Computed values

crystal & symmetry & functional & remark & result \\
\hline
V₃TaSnO₁₂ & R3c & DFT-HSE06 & - & calculated Eg^dir 4.09 eV; calculated Eg (with SOC) 4.03 eV; calculated lowest direct bandgap including spin-orbit interaction 4.09 eV \\
LaNa₉Si₄S₁₂ & C2 & DFT-HSE06 & - & calculated Eg 3.5 eV \\
TaY₂Ca₃N₆ & C2/m & DFT-r2SCAN & - & magnetization 0.025 T; spin polarization at EF -33 % \\
Pt₁₅Mg₄Sc & P4/mmm & DFT-r2SCAN & - & reflectivity at 450 nm 66 %; reflectivity at 550 nm 65 %; reflectivity at 633 nm 57 %; reflectivity at 650 nm 58 % \\
UTlK₂Cl₈ & P2/m & r²SCAN+U & - & atomic volume 36 A^3/atom \\
Pu₂SrRb₂O₇ & Aem2 & r²SCAN+U & - & atomic volume 17 A^3/atom \\
GaPd₄Ca₂Si₃ & P4̄m2 & DFT-r2SCAN & - & Vzz at the Ca nucleus 1.03 ×10²¹ V/m²; (Vxx − Vyy)/Vzz at the Ca site 0.17; unsigned quadrupole coupling constant (QCC) of Ca 1.01 MHz; highest ν_NQR(Ca) 0.216 MHz; Vzz at the Ga nucleus -3.63 ×10²¹ V/m²; (Vxx − Vyy)/Vzz at the Ga site 0.00 \\
CrZn2Ga & P4/mmm & DFT-r2SCAN & metallic, and in good metals electrons carry most of the heat & bulk/shear modulus ratio 1.45; longitudinal elastic wave velocity (vl) 5.04 km s⁻¹; transverse elastic wave velocity vt 3.02 km s⁻¹; Debye sound velocity vD 3.34 km s⁻¹; Debye temperature TD 410 K; κL,min 1.0 W/(m K) \\
In₃CuSc₅ & P6₃/mcm & DFT-r2SCAN & - & unscreened intraband plasma energy 2.22 eV; minimum unscreened plasma energy over polarizations 1.64 eV; energy of the lowest plasmon mode 13.48 eV; plasmonic quality factor −ε1/ε2 at 633 nm 0.45; solar absorptance αs (opaque) 44 %; fraction of daylight transmitted by a 10-nm-thick film 43 % \\
CoFeMnGe & F4̄3m & DFT-r2SCAN & - & distance between the nearest iron and cobalt atoms 2.51 Å; distance between the nearest manganese and iron atoms 2.51 Å; distance between the nearest manganese and germanium atoms 2.51 Å \\
Pt₂CaBa & P6̄m2 & DFT-r2SCAN & - & average QTAIM atomic volume of Ba 26.6 Å3; average QTAIM atomic volume of Ca 15.6 Å3; average QTAIM atomic volume of Pt 33.7 Å3 \\
In₃Cu₂Ba & P6/mmm & DFT-r2SCAN & - & energy width ΔE of the hyperbolic window 0.00 eV; average imaginary part of the interband relative permittivity (800–2500 nm) 35 \\